1. Mg3ZrAu2 (Pmc2_1, No. 26), Va_{Mg}^{0} (next to 5 Au and 8 Mg), relative to the pure elements, supercell of 24 atoms: PET-OMat-S (machine-learned potential) defect formation enthalpy ΔHf 0.7 eV
2. CaLa5 (P4/mmm), (110) surface, 7.7 Å film: DFT-r2SCAN E_surf 0.7 J m⁻²
3. ordered In0.75Al0.25As0.5Sb0.5 (Pmm2, No. 25), Si_{As} (next to 4 In), 1 out of 8: DFT (LDA) (remark: doubtful: it includes the strain energy of another functional's geometry) energy of substitution 1.2 eV
4. ordered Pb2GeTe0.5Se2.5 (C2/m, No. 12): PET-OMAD-S (machine-learned potential) (remark: doubtful: the cell and its end members may not have kept one structure) E_mix (ref. Pb2GeTe3 and Pb2GeSe3, both Immm) 0.792 meV atom⁻¹
5. CaRh2GeP (I4mm, No. 107): revTPSS density of states within about 0.4 eV of the Fermi energy 0.485 states/eV per atom
6. TiAgCuAl9 (P4mm, No. 99), Ga_{Al} (next to 8 Al, 2 Cu and 2 Ti), 1 out of 36: DFT-PBEsol energy of substitution 0.0 eV
7. LiCd2GaSe3S (Cm): DFT-PBEsol electron band mass 0.15 m0
8. Bi4S3Te3 (Cm), neutral Te-on-Bi antisite (site 3 of 4), 30-atom cell, from the pure elements: DFT (LDA) (remark: doubtful: it includes the strain energy of another functional's geometry) defect formation enthalpy ΔHf 1.6 eV